First-principles data

## ZrSiO4 (I41/amd), Be on Zr's site
HSE06 results
d_min(Be–O), q = +3: 1.55 Å
Be displacement from the ideal lattice site, charge state +3: 1.19 Å
d_min(Be–O), q = +2: 1.56 Å
Be displacement from the ideal lattice site, charge state +2: 1.15 Å
d_min(Be–O), q = 0: 1.55 Å
Be displacement from the ideal lattice site, charge state 0: 1.22 Å